Computed values

## 2×1 dimer-reconstructed (100) face of Si₀.₅Ge₀.₅, with one H bonded to each dimer atom, once it has adsorbed 6.5 × 10¹⁴ O cm⁻², removal of one surface atom as GeH(g), 1.23 nm² supercell
RPBE//r2SCAN+rVV10 results
remark: not checked against measurements; a rebuilt layer, which a real surface needn't reach; an upper bound; one random arrangement of the alloy
lowest-energy removal cost among the sites examined, any ligands taken off the surface: 3.89 eV

## Si(100)-(2×1)-H with singly H-terminated dimer atoms, reaction Si-H* + HfBr4 → Si-HfBr3* + HBr (ligand exchange on a hydrogen-ended surface), 1.18 nm² supercell
transition-state theory on r2SCAN+rVV10 results
remark: not checked against measurements; the products lie above the transition state
log k (base 10, s⁻¹) referenced to the adsorbed state, T = 300 °C: -1.3
log k (base 10, s⁻¹) referenced to the adsorbed state, T = 400 °C: 0.9

## HZO in Pc, substitutional N impurity at the O site, polar orthorhombic phase, Hf and Zr in alternate (001) planes, charge 0, spin 1/2, on the O site with 2 Hf and 1 Zr at a mean 2.11 Å, about C1 symmetry, nucleus: Hf with 6 O at 2.04 to 2.24 Å and 1 N at 2.18 Å, 2.18 Å from the atom with the most spin
r2SCAN on HSE06 geometries results
remark: this charge is never the stable one; the isotropic part lacks core polarization
A_iso(¹⁷⁷Hf): -20.4 MHz
axial part (A∥ − A_iso)/2 of the ¹⁷⁷Hf hyperfine tensor: -0.72 MHz

## clean Ir(111), N atom (bonded to 2 C and Si, and to Ir of the surface) of intact adsorbed SiMe3(NMe2), adsorbed at an areal density of 0.98/nm²
RPBE ΔSCF on r2SCAN+rVV10 geometries results
remark: its lab check passed, but had no case like this
N 1s core-level binding energy relative to EF (calibrated against one experimental peak): 399.12 eV

## the reaction CH3C(C)C(CH2)CH2* → CH3C(C)C(CH)CH2* + H* on Ru(10-15)
harmonic transition-state theory on rev-vdW-DF2 results
remark: this method missed its lab check on barriers
log10(kf/s⁻¹) at 200 °C: 3.3
log10(kf/s⁻¹) at 300 °C: 5.0
log10(kf/s⁻¹) at 400 °C: 6.2
base-10 logarithm of the per-site reverse rate constant in s⁻¹ at 300 °C and unit coverages: 4.9

## gas-phase dissociative electron attachment e⁻ + BCl(NMe2)2 → BCl(NMe2) + NMe2⁻
PBE0-D3(BJ)//ωB97X-D3(BJ) results
remark: not checked against measurements
thermodynamic threshold energy at 0 K: 4.16 eV

## AlH(CH₃)₂F_ads → Al(CH₃)₂F_ads + H_ads on aluminum-terminated Al₃Ti(110)
rev-vdW-DF2 results
remark: this method puts whole depositions too far uphill
reaction energy with each species adsorbed separately: -0.05 eV

## monoclinic P21/c ZrO₂ doped with 6.25% Ce on the cation sites, εxx = εyy = +3% referred to the polar phase's (111) plane, this phase's own lowest-energy orientation, one SQS realization, Zr₃₀Ce₂O₆₄
r2SCAN+rVV10 results
remark: not checked against measurements
energy relative to the polar o-phase (Pca2_1) film: -37.2 meV per formula unit

## amorphous 2:1:1 indium-gallium-zinc oxide, O atom (bonded to 1 In and 2 Ga; 3.28 Å from the defect) at an O vacancy holding one H (charge +1; as H on metal; the missing O was bonded to 2 Ga and 1 Zn; nearest metals Ga at 1.9 Å, Zn at 1.9 Å, Ga at 2.4 Å, Ga at 2.4 Å and Ga at 3.4 Å)
r²SCAN results
remark: such values missed their lab check; a learned potential made the glass
¹⁷O quadrupolar coupling constant C_Q: 3.96 MHz
EFG asymmetry parameter η: 0.66

## gas-phase reaction W(vinyl)F5 → WF5 + vinyl
a collision-limit estimate on PBE0-D3(BJ) results
remark: not checked against measurements
log10(k∞,max/s⁻¹) at 200 °C: -5.7
log10(k∞,max/s⁻¹) at 300 °C: -1.3
log10(k∞,max/s⁻¹) at 400 °C: 1.8

## an N dangling bond (backed by two Si) near the interface of Si2N2O on Si(001), 0.4 Å into the amorphous Si2N2O from interface 1
HISS results
remark: one site in one model; shallow levels aren't counted; the defect moves or rebonds away from this site
thermodynamically stable charge state with the Fermi level at the Si valence band maximum: 1 e
thermodynamically stable charge state for EF at the Si CBM: 0.00 e

## regular O atom near the a-HfO₂/a-In₂O₃ interface, 0.0 Å into the amorphous HfO2 from interface 1, total charge +1, reaction: O-H → H on another O, sought towards the channel's middle
r²SCAN results
remark: one path at one site in one model; may include a change elsewhere in the stack; not checked against measurements
Ea,fwd: 0.20 eV
ETS − EFS: 0.76 eV
energy difference between final and initial states, E_f − Ei: -0.56 eV

## initially clean m-HfO₂(1̄11) after O → 2 F exchange at 6.9 O sites per nm², 1.31 nm² supercell
r2SCAN+rVV10 results
remark: from a provisional projection
mean ICOHP in the starting surface of the hafnium–oxygen back bonds that remain intact, surface Hf subsequently bonded to 2 added F: -4.50 eV
avg. ICOHP (Hf–O back bonds, intact), after modification, surface Hf bound to 2 added F: -4.54 eV

## surface reaction Al(CH₃CH(CH₂)CH₃)(CH₃)(ads) → Al(CH₃CH(CH₂)CH₃)(ads) + CH₃(ads) on the Al termination of Al₃Ta(110)
RPBE//rev-vdW-DF2 results
remark: no saddle, as the path falls straight to the products
activation energy along the proposed path, from the adsorbed reactant: 0.15 eV

## OH-terminated amorphous SiO₂ (4.1 OH nm⁻²), H2 adsorbed on a full inhibitor layer of (dimethylamino)trimethylsilane (bound by SiMe3(NMe2) + H* → SiC3H9* + C2H7N; 2.8 per nm²), surface cell area 1.45 nm²
transition-state theory on rev-vdW-DF2//r2SCAN+rVV10 results
remark: r2SCAN+rVV10 missed its lab check on layers' densities and losses; one patch of a glass that a learned potential made; the slab has a lower form
log10 k_des (k_des in s⁻¹) for desorption of the intact molecule at 150 °C: 11.9
log10 k_des (k_des in s⁻¹) for desorption of the intact molecule at 250 °C: 11.8
log10 k_des (k_des in s⁻¹) for desorption of the intact molecule at 350 °C: 11.7
log10 k_des (k_des in s⁻¹) for desorption of the intact molecule at 450 °C: 11.6

## NiCl₂ (101̄4) surface, reaction Ni* + 2 Cl* + DME(g) → Ni vacancy + NiCl2(DME)(g) (DME = 1,2-dimethoxyethane) at a top Ni atom (originally bonded to 5 Cl), 1.44 nm² supercell
rev-vdW-DF2//r2SCAN+rVV10 results
remark: not checked against measurements
overall ΔE per removed atom: 1.86 eV

## tetragonal PTO, Si at an interstitial site
HSE06 results
remark: this charge state isn't settled
closest silicon–oxygen distance, charge state +4: 1.68 angstrom
closest silicon–oxygen distance, charge state +3: 1.71 angstrom

## amorphous form of InGaZnO₄, Zn atom (bonded to 4 O; 3.40 Å from the defect) at interstitial H (charge +1; as a hydroxyl; nearest metals Ga at 2.3 Å, Zn at 2.6 Å, In at 2.8 Å, In at 2.9 Å and In at 3.0 Å)
LAK on r2SCAN geometries results
remark: such values missed their lab check; a learned potential made the glass; includes a lasting rearrangement of the glass
C_Q(⁶⁷Zn): 24.3 MHz

## a regular Ga-O bond near the interface of amorphous Al2O3 on β-Ga2O3(-201), 1.8 Å into the β-Ga2O3 from interface 1, total charge 0, reaction: Ga-O + H2 → Ga-H + H-O
r2SCAN + transition-state theory with a kT/h prefactor results
remark: one path at one site in one model; an end point may not be fully relaxed; the reactants have a lower arrangement; not checked against measurements
log10 of the ZPE-corrected forward rate constant in s⁻¹ at 125 °C: -1.0
log10 of the ZPE-corrected forward rate constant in s⁻¹ at 400 °C: 4.9

## P21/c monoclinic phase of Hf₀.₅Zr₀.₅O₂ with Sc dopants on 12.5% of cation sites and Ta co-dopants on 12.5%, 0 GPa, Hf₁₂Zr₁₂Sc₄Ta₄O₆₄ quasirandom supercell, single configuration
HSE06 results
remark: not checked against measurements
calculated energy band gap (counting any defect levels): 5.02 eV

## the aqueous cleavage of the Si-N bond of Si(NH2)(OH)2-NH2 (a cluster model of silicon nitride) by OH⁻, 3 further explicit waters, etchant at 1 mol/L, associative path
r2SCAN-D4/SMD//B3LYP-D4 results
remark: this method missed its lab check; in ωB97M-V/SMD it lies below a neighboring minimum, so is no barrier from that side
ΔG (separated reactants → TS5, H transfer, T = 25 °C): -5.2 kJ/mol
relative free energy of TS6 (Si-N scission, 25 °C, isolated reactants = 0): -1.7 kJ/mol

## Co(CO)₃(NO)/NiAl(110), clean surface, undissociated, 1.08 molecules/nm²
rev-vdW-DF2 results
remark: the same calculation in r2SCAN+rVV10 missed its lab check
adsorption energy (negative if bound): -2.09 eV

## rhombohedral Sb2Te3 in R-3m, Ge on Sb's site
r2SCAN+rVV10 with HSE06 band edges + a hydrogenic model with r2SCAN's band mass results
remark: an unsure finite-size correction; spin-orbit coupling matters here, and is left out; this method missed its lab check
(0/1-) acceptor level above the valence band: 0.00 eV
(0/1-) acceptor level below the conduction band: 0.43 eV

## amorphous 5:1:6 indium-gallium-zinc oxide, H atom (neighbours Zn at 1.74 Å (which has 4 O); nearest O at 2.26 and 2.46 Å) at interstitial H (charge 0; as H on metal; nearest metals Zn at 1.7 Å, In at 2.5 Å, Zn at 3.1 Å, In at 3.1 Å and In at 3.3 Å)
LAK on r2SCAN geometries results
remark: a learned potential made the glass; the structure isn't a minimum in HSE06; this form is never the stable one in HSE06
¹H isotropic hyperfine coupling constant: 797 MHz
¹H hyperfine interaction along the principal axis of weakest coupling: 794 MHz
¹H HFCC (intermediate-magnitude principal component): 796 MHz
¹H HFCC (largest-magnitude principal component): 800 MHz

## gas-phase reaction Ti(C6H6)2 → Ti(C6H6) + C6H6
ωB97M-V//PBE0-D3(BJ) results
remark: not checked against measurements; unsure, as CCSD(T) disagrees; a ground state's spin is unsure
ΔrH(298 K): 280.8 kJ/mol

## SnF₄ (001) surface, reaction SnCl2* + F* + HCl(g) → SnCl3* + HF(g) at a top Sn atom (originally bonded to 6 F), 1.65 nm² supercell
ωB97M-V//r2SCAN+rVV10 results
remark: not checked against measurements; a state may be metastable
reaction energy of the ligand's uptake: 0.48 eV

## Mg4Rh7P6 in Im-3m, r2SCAN structure
PBEsol + Boltzmann transport with a constant mean free path results
remark: not checked against measurements
transverse ordinary magnetoresistance Δρ/ρ0 (three-axis mean, B × mean free path = 100 T·nm): 1.6 %
transverse ordinary magnetoresistance Δρ/ρ0 (three-axis mean, B × mean free path = 1000 T·nm): 31 %
orbital contribution to the longitudinal magnetoresistance at Bλ = 100 T nm, averaged over x, y and z: 0.69 %
orbital contribution to the longitudinal magnetoresistance at Bλ = 1000 T nm, averaged over x, y and z: 14 %

## aqueous Si(CH=CH2)(OH)2-OSiH3, dash indicates the target bond, before onset of attack
B3LYP-D4/C-PCM results
r(Si–O_leaving): 1.632 angstrom

## polar orthorhombic (Pca21) HfO2 with Lu on 12.5% of the cation sites and Ta on 12.5% of the cation sites, stress-free, one quasi-random Hf24Lu4Ta4O64 cell
HSE06 results
remark: not checked against measurements
Hill average of the bulk modulus, KH: 204 GPa
Hill shear modulus, GH: 111 GPa

## gaseous MoCp2(OH)⁺, singlet, cation of: bis(cyclopentadienyl)(hydroxo)molybdenum
PBE0-D3(BJ)//ωB97X-D3(BJ) results
triplet energy relative to the singlet (without ZPE): 0.29 eV

## clean C54-TiSi₂(001), reaction SiMe2(NMe2)2 → SiMe2(NMe2)* + NMe2* (with further changes of bonds; SiMe2(NMe2)2 = bis(dimethylamino)dimethylsilane), in-plane cell area 1.57 nm², pressure of the gas 10 Pa
transition-state theory on r2SCAN+rVV10 results
remark: this method missed its lab check on sticking probabilities; a lower path may exist; other bonds change too; the product can fall back, so it assumes a further step that takes 1 s; the slab has a lower form
log10 of the net rate per site in s⁻¹ at 150 °C, ignoring competing reactions: 4.0
log10 of the net rate per site in s⁻¹ at 250 °C, ignoring competing reactions: 1.7
log10 of the net rate per site in s⁻¹ at 350 °C, ignoring competing reactions: -1.0
log10 of the net rate per site in s⁻¹ at 450 °C, ignoring competing reactions: -2.9

## aqueous [Co(C₃H₃N₂)(H₂O)₅]²⁺ ion, octahedral, quintet, ligand bound by 1 ring N; ligand, in any protonation state: imidazole
ωB97M-V/SMD//B3LYP-D4 with no outer waters results
remark: a ligand is largely a radical, so the oxidation state is only formal
highest occupied orbital eigenvalue εH: -9.936 eV
lowest unoccupied MO energy (orbital may be spatially diffuse): -2.427 eV
solvation energy ΔE_solv in implicit solvent: -889.7 kJ/mol
dipole moment about the center of mass: 11.37 D